1. GeN<sub>2</sub>Sr<sub>6</sub>(010) surface [C2/m], 5.3 Å slab: DFT-r2SCAN surface formation energy 0.4 J m-2
2. InNi<sub>8</sub>(100) surface [I4/mmm], 7.6 Å slab: DFT-PBEsol surface formation energy 2.5 J m-2